Simulation summary

r²SCAN on HSE06 geometries predicts that an arsenic–oxygen defect pair (AsGa–OAs) in AsGa (charge 0, spin 1/2, about C3v symmetry, nucleus: As with 4 Ga at 2.45 to 2.48 Å, 8.31 Å from the atom with the most spin, mean of 6 alike) (remark: this charge is never the stable one; the cell is far too small for this state; the sign means little, as η is near 1) has a ⁷⁵As NQCC of 10.4 MHz.